## HfGaSn (Cmcm)
r2SCAN meta-GGA results
electric field gradient Vzz at Hf: -7.08 ×10²¹ V/m²
(Vxx − Vyy)/Vzz at the Hf site: 0.44
Hf quadrupolar coupling constant CQ (absolute value): 577 MHz
highest ν_NQR(Hf): 121 MHz
electric field gradient Vzz at Ga: 6.56 ×10²¹ V/m²
(Vxx − Vyy)/Vzz at the Ga site: 0.63

## Y3NiIr2Al3 (P-62m)
r2SCAN meta-GGA results
electric field gradient Vzz at Al: 0.92 ×10²¹ V/m²
(Vxx − Vyy)/Vzz at the Al site: 0.94
Al quadrupolar coupling constant CQ (absolute value): 3.27 MHz
highest ν_NQR(Al): 0.873 MHz

## Co3ZnAl4 (P4/mmm)
r2SCAN meta-GGA results
electric field gradient Vzz at Zn: -1.39 ×10²¹ V/m²
(Vxx − Vyy)/Vzz at the Zn site: 0.00
Zn quadrupolar coupling constant CQ (absolute value): 4.10 MHz
highest ν_NQR(Zn): 1.23 MHz

## Mg2Ni5GaB2 (P4/mbm)
r2SCAN meta-GGA results
electric field gradient Vzz at Mg: 0.60 ×10²¹ V/m²
(Vxx − Vyy)/Vzz at the Mg site: 0.34
Mg quadrupolar coupling constant CQ (absolute value): 2.90 MHz
highest ν_NQR(Mg): 0.850 MHz
electric field gradient Vzz at Ga: 2.97 ×10²¹ V/m²
(Vxx − Vyy)/Vzz at the Ga site: 0.00

## AuGeSe (Pca21)
r2SCAN meta-GGA results
electric field gradient Vzz at Ge: 1.82 ×10²¹ V/m²
(Vxx − Vyy)/Vzz at the Ge site: 0.34
Ge quadrupolar coupling constant CQ (absolute value): 8.64 MHz
highest ν_NQR(Ge): 1.43 MHz
electric field gradient Vzz at Se: -3.89 ×10²¹ V/m²
(Vxx − Vyy)/Vzz at the Se site: 0.96

## Ba2MnNbO6 (I4/mmm)
r²SCAN+U results
electric field gradient Vzz at Ba: 1.19 ×10²¹ V/m²
(Vxx − Vyy)/Vzz at the Ba site: 0.00
Ba quadrupolar coupling constant CQ (absolute value): 6.78 MHz
highest ν_NQR(Ba): 3.39 MHz
electric field gradient Vzz at Mn: -1.80 ×10²¹ V/m²
(Vxx − Vyy)/Vzz at the Mn site: 0.01

## RhSbF6 (Fm-3m)
r2SCAN meta-GGA results
electric field gradient Vzz at Rh: 0.00 ×10²¹ V/m²
electric field gradient Vzz at Sb: 0.00 ×10²¹ V/m²
electric field gradient Vzz at F: 18.9 ×10²¹ V/m²
(Vxx − Vyy)/Vzz at the F site: 0.00

## Sr2NiAl4Ge2 (I4/mmm)
r2SCAN meta-GGA results
electric field gradient Vzz at Sr: 3.04 ×10²¹ V/m²
(Vxx − Vyy)/Vzz at the Sr site: 0.00
Sr quadrupolar coupling constant CQ (absolute value): 22.4 MHz
highest ν_NQR(Sr): 3.74 MHz
electric field gradient Vzz at Ni: -0.60 ×10²¹ V/m²
(Vxx − Vyy)/Vzz at the Ni site: 0.00

## C28H32NiP2S2 (P-1)
r²SCAN+rVV10 results
electric field gradient Vzz at Ni: -7.45 ×10²¹ V/m²
(Vxx − Vyy)/Vzz at the Ni site: 0.38
Ni quadrupolar coupling constant CQ (absolute value): 29.2 MHz
highest ν_NQR(Ni): 14.9 MHz
electric field gradient Vzz at P: -7.04 ×10²¹ V/m²
(Vxx − Vyy)/Vzz at the P site: 0.07

## Hf2NbAu (P4/mmm)
r2SCAN meta-GGA results
electric field gradient Vzz at Hf: 8.09 ×10²¹ V/m²
(Vxx − Vyy)/Vzz at the Hf site: 0.00
Hf quadrupolar coupling constant CQ (absolute value): 659 MHz
highest ν_NQR(Hf): 141 MHz
electric field gradient Vzz at Nb: 11.0 ×10²¹ V/m²
(Vxx − Vyy)/Vzz at the Nb site: 0.00

## Sr2Ga3Al4Ge (P-4m2)
r2SCAN meta-GGA results
electric field gradient Vzz at Sr: 1.47 ×10²¹ V/m²
(Vxx − Vyy)/Vzz at the Sr site: 0.63
Sr quadrupolar coupling constant CQ (absolute value): 10.8 MHz
highest ν_NQR(Sr): 1.75 MHz
electric field gradient Vzz at Ge: -9.27 ×10²¹ V/m²
(Vxx − Vyy)/Vzz at the Ge site: 0.00

## BaPt5Ga2 (Immm)
r2SCAN meta-GGA results
electric field gradient Vzz at Ba: -6.22 ×10²¹ V/m²
(Vxx − Vyy)/Vzz at the Ba site: 0.90
Ba quadrupolar coupling constant CQ (absolute value): 35.5 MHz
highest ν_NQR(Ba): 20.0 MHz
electric field gradient Vzz at Ga: 5.83 ×10²¹ V/m²
(Vxx − Vyy)/Vzz at the Ga site: 1

## Gd3AgSiS7 (P63)
r2SCAN meta-GGA results
electric field gradient Vzz at Si: -1.07 ×10²¹ V/m²
(Vxx − Vyy)/Vzz at the Si site: 0.00

## V6PtGa (Pm-3)
r2SCAN meta-GGA results
electric field gradient Vzz at V: -1.78 ×10²¹ V/m²
(Vxx − Vyy)/Vzz at the V site: 0.74
V quadrupolar coupling constant CQ (absolute value): 2.24 MHz
highest ν_NQR(V): 0.451 MHz
electric field gradient Vzz at Ga: 0.22 ×10²¹ V/m²
(Vxx − Vyy)/Vzz at the Ga site: 0.00

## Ca2AuAl7 (P-4m2)
r2SCAN meta-GGA results
electric field gradient Vzz at Ca: 0.81 ×10²¹ V/m²
(Vxx − Vyy)/Vzz at the Ca site: 0.04
Ca quadrupolar coupling constant CQ (absolute value): 0.797 MHz
highest ν_NQR(Ca): 0.171 MHz

## BaPbSiS4 (P21/m)
r²SCAN+rVV10 results
electric field gradient Vzz at Ba: 4.25 ×10²¹ V/m²
(Vxx − Vyy)/Vzz at the Ba site: 0.55
Ba quadrupolar coupling constant CQ (absolute value): 24.2 MHz
highest ν_NQR(Ba): 12.7 MHz
electric field gradient Vzz at Pb: 19.3 ×10²¹ V/m²
(Vxx − Vyy)/Vzz at the Pb site: 0.23

## LaNiGa2 (R-3m)
r2SCAN meta-GGA results
electric field gradient Vzz at La: -0.88 ×10²¹ V/m²
(Vxx − Vyy)/Vzz at the La site: 0.00
La quadrupolar coupling constant CQ (absolute value): 4.39 MHz
highest ν_NQR(La): 0.940 MHz
electric field gradient Vzz at Ga: 2.66 ×10²¹ V/m²
(Vxx − Vyy)/Vzz at the Ga site: 0.00

## VOSe (P3m1)
r²SCAN+rVV10 results
electric field gradient Vzz at V: 4.86 ×10²¹ V/m²
(Vxx − Vyy)/Vzz at the V site: 0.00
V quadrupolar coupling constant CQ (absolute value): 6.11 MHz
highest ν_NQR(V): 1.31 MHz
electric field gradient Vzz at O: -0.85 ×10²¹ V/m²
(Vxx − Vyy)/Vzz at the O site: 0.00

## CaVP2O7 (P-1)
r²SCAN+U results
electric field gradient Vzz at Ca: 3.31 ×10²¹ V/m²
(Vxx − Vyy)/Vzz at the Ca site: 0.45
Ca quadrupolar coupling constant CQ (absolute value): 3.26 MHz
highest ν_NQR(Ca): 0.684 MHz
electric field gradient Vzz at V: -0.96 ×10²¹ V/m²
(Vxx − Vyy)/Vzz at the V site: 0.42

## BaMn2Sn2 (I4/mmm)
r2SCAN meta-GGA results
electric field gradient Vzz at Ba: 1.06 ×10²¹ V/m²
(Vxx − Vyy)/Vzz at the Ba site: 0.00
Ba quadrupolar coupling constant CQ (absolute value): 6.03 MHz
highest ν_NQR(Ba): 3.01 MHz
electric field gradient Vzz at Mn: 0.28 ×10²¹ V/m²
(Vxx − Vyy)/Vzz at the Mn site: 0.00

## Ca2CuAs2 (C2/m)
r2SCAN meta-GGA results
electric field gradient Vzz at Cu: 7.57 ×10²¹ V/m²
(Vxx − Vyy)/Vzz at the Cu site: 0.25
Cu quadrupolar coupling constant CQ (absolute value): 40.3 MHz
highest ν_NQR(Cu): 20.3 MHz

## Sr2Pd3ZnSb4 (P-4m2)
r2SCAN meta-GGA results
electric field gradient Vzz at Sr: 2.10 ×10²¹ V/m²
(Vxx − Vyy)/Vzz at the Sr site: 0.60
Sr quadrupolar coupling constant CQ (absolute value): 15.5 MHz
highest ν_NQR(Sr): 2.50 MHz
electric field gradient Vzz at Zn: -1.19 ×10²¹ V/m²
(Vxx − Vyy)/Vzz at the Zn site: 0.00

## Ra2LuPuO6 (Fm-3m)
r²SCAN+U results
electric field gradient Vzz at O: 1.66 ×10²¹ V/m²
(Vxx − Vyy)/Vzz at the O site: 0.00
O quadrupolar coupling constant CQ (absolute value): 1.03 MHz
highest ν_NQR(O): 0.308 MHz

## C3HAg2N3O3 (C2/c)
r²SCAN+rVV10 results
electric field gradient Vzz at H: 2.68 ×10²¹ V/m²
(Vxx − Vyy)/Vzz at the H site: 0.19
H quadrupolar coupling constant CQ (absolute value): 0.185 MHz
highest ν_NQR(H): 0.148 MHz